PBE+SOC run on Ti2MoN3 in Immm, at 12 GPa finished: electronic DOS in a window of about ±0.2 eV centered on the Fermi energy = 0.431 states/eV per atom
DFT-r2SCAN run on Ti2YLaSe6 in Fm-3m finished: electronic DOS in a window of about ±0.2 eV centered on the Fermi energy = 0.499 states/eV per atom